{"compound": "CH₂CHCHCH₂O* → CH₂CHCHCH₂* + O* on Ru(0001)", "method": "r2SCAN+rVV10//rev-vdW-DF2", "remark": "not checked against measurements", "reaction energy with each species adsorbed separately [eV]": -1.16}
{"compound": "the reaction CCCHCHCC* → CCHCHCC* + C* on Mo(111)", "method": "RPBE//rev-vdW-DF2", "remark": "not checked against measurements", "reaction energy with each species adsorbed separately [eV]": 0.61}
{"compound": "detachment of CH₂CHCH from surface-bound Rh(CH₂CHCH), with both CH₂CHCH and Rh staying adsorbed, on Rh(211)", "method": "rev-vdW-DF2", "remark": "this method puts whole depositions too far uphill", "reaction energy with each species adsorbed separately [eV]": 0.17}
{"compound": "α-cristobalite SiO2(101) with 4.9 single silanols per nm²", "system": "reaction O-MoCl2(OH)2* + H2O → O-MoCl(OH)3* + HCl (co-reactant's ligand exchange; following O-H* + MoCl5 → O-MoCl4* + HCl and then O-MoCl4* + H2O → O-MoCl3(OH)* + HCl and then O-MoCl3(OH)* + H2O → O-MoCl2(OH)2* + HCl; the grafted Mo is bonded to one O of the surface), 1.63 nm² cell", "method": "r2SCAN+rVV10", "remark": "not checked against measurements; other bonds change too", "net reaction energy including product desorption, from separated reactants to separated products [eV]": 0.22, "reaction energy to the adsorbed product state, referenced to the separated reactants, before desorption [eV]": -0.21, "E_des of the gaseous product [eV]": 0.44}